DFT results

HfRh2Co (space group P4/mmm), neutral Hf-on-Co antisite, 32-atom cell, from the pure elements by PBEsol (remark: doubtful: it relaxed to a cell whose proportions differ from the given one's by over 8%) → E<sub>f</sub> -0.5 eV